Computed values

1. LiGeH3O3 [Pna21]: r2SCAN+D3(BJ) (remark: doubtful: it includes the strain energy of another functional's geometry) formation energy -1.16 eV/atom
2. trigonal MnNbP₂ [P3̄m1, no. 164]: GGA-PBEsol formation energy -0.81 eV/atom
3. Ni9In3C [P4/mmm]: MACE-MPA-0 (machine-learned potential) formation energy -0.06 eV/atom
4. orthorhombic Ba₂ScNbO₆ [Amm2, no. 38]: GGA-PBE formation energy -3.08 eV/atom